Crystal; System; Method; Remark; Mean distance between hydrogen and its coordinating neighbours [Å]; Shortest H bond length [Å]; Effective coordination number of H
anatase cell of 16 TiO2 units with nitrogen replacing 1 of the oxygen atoms and 1 H in the interstices; min-energy config. found, stress = 0, SG Pm; r²SCAN+rVV10; not checked against measurements; 1.026; 1.026; 1